First-principles data

Calculations on the 193Ir nuclear gamma resonance (NGR) spectrum of IrBi4 in I4_1/a with r²SCAN+rVV10 yield an Ir Mössbauer isomer shift with respect to iridium metal of -0.80 mm/s.
Calculations on iridium-193 Mössbauer spectra of Ti<sub>3</sub>Ir<sub>2</sub>Cu in Cmmm with r2SCAN yield an Ir Mössbauer isomer shift with respect to iridium metal of 1.66 mm/s.